Calculated properties

F₄K₂Sr (I4̄2d, no. 122) was studied in the RPA on formation and cohesion (on r²SCAN's orbitals), where its RPA energy of formation ΔEf equals -3.43 eV per atom.